compound, space group, system, method, remark, result
tetragonal silver gallium aluminum selenide Ag3Ga2AlSe6, "I-4, No. 82", -, r2SCAN, -, electron Frohlich coupling 0.314; electron polaron binding 8.6 meV; electron polaron mass 0.13 m_e; hole Frohlich coupling 0.649; hole polaron binding 18 meV; mean longitudinal polar phonon 27 meV
tetragonal ruthenium tantalum oxide RuTaO4, "I41md, No. 109", -, r2SCAN, -, net magnetic moment 0.17 μB/atom
hexagonal lanthanum silver oxide LaAgO2, "P63/mmc, No. 194", 600 K, r2SCAN, -, median free path (heat carriers) 37 nm; median speed (heat carriers) 2.5 km/s; median lifetime (heat carriers) 14 ps
monoclinic strontium silver gold oxide Sr2AgAuO4, "C2/m, No. 12", free carriers (electrons), HSE06+SOC, -, Seebeck coefficient at 900 K (doping 1e+18 per cm³) -739 μV/K; Seebeck coefficient at 900 K (doping 1e+19 per cm³) -541 μV/K; Seebeck coefficient at 900 K (doping 1e+20 per cm³) -344 μV/K; Seebeck coefficient at 900 K (doping 1e+21 per cm³) -155 μV/K
trigonal lanthanum hafnium niobium oxide LaHfNbO6, "P-31c, No. 163", 600 K, r2SCAN, -, frequency below which heat is carried (50%) 51 cm-1; frequency below which heat is carried (90%) 198 cm-1
rhombohedral TiMo(PO4)3, "R3c, No. 161", -, r2SCAN+U, has imaginary modes; without LO-TO splitting, highest zone-center phonon frequency 1277 cm-1
Ag2ZnSiTe4, I-42m, -, r2SCAN+SOC, "The undoped crystal's own electrons and holes change the coefficient by 10 μV/K or more up to 10¹⁸ per cm³ at 600 K and up to 10¹⁹ at 900 K, and the second set's often at heavier doping and lower temperature too. Those values, of which some even have their sign reversed, hang on the gap, and on giving electrons and holes the same relaxation time. r2SCAN usually makes a gap too narrow. HSE06 gives these bands a gap of 0.75 eV", undoped conductivity over relaxation time (300 K) 0.0011 ×10¹⁸ per Ω m s; undoped conductivity over relaxation time (600 K) 0.084 ×10¹⁸ per Ω m s; undoped conductivity over relaxation time (900 K) 0.54 ×10¹⁸ per Ω m s
Y3AgGeS7, P63, at 600 K, r2SCAN, -, lattice thermal conductivity 0.81 W/(m K); isotopically pure lattice thermal conductivity 0.82 W/(m K); lattice thermal conductivity in 100 nm grains 0.76 W/(m K); lattice thermal diffusivity 0.42 mm²/s; isochoric heat capacity 1.93 MJ/(m³ K); heat capacity weighted anharmonic linewidth percent of frequency 5.8
monoclinic BaAs2P, "C2/m, No. 12", free carriers (electrons), HSE06+SOC, -, highest power factor over relaxation time (300 K) 6.1 ×10¹⁰ W/(m K² s); highest power factor over relaxation time (600 K) 19 ×10¹⁰ W/(m K² s); highest power factor over relaxation time (900 K) 38 ×10¹⁰ W/(m K² s)
Na3La9O3(BO3)8, P-62m, at 300 K, r2SCAN, -, lattice thermal conductivity within one 100 nm grain (a) 1.8 W/(m K); lattice thermal conductivity within one 100 nm grain (b) 1.8 W/(m K); lattice thermal conductivity within one 100 nm grain (c) 1.6 W/(m K)
Mn2Pd3O8, C2/m, at 300 K, r2SCAN+U, -, lattice thermal conductivity within one 100 nm grain (a) 4.9 W/(m K); lattice thermal conductivity within one 100 nm grain (b) 10 W/(m K); lattice thermal conductivity within one 100 nm grain (c) 11 W/(m K)
rhombohedral cadmium platinum fluoride CdPtF6, "R-3, No. 148", -, r2SCAN, without LO-TO splitting, highest zone-center phonon frequency 612 cm-1